Computed values

## Ni4AgAuSn8 (C2/m)
SOGGA11 results
remark: doubtful: it includes the strain energy of another functional's geometry
energy of mixing ΔE_mix (reference states: Ni2AuSn4 and Ni2AgSn4, both in space group R-3m): 2.008 meV/atom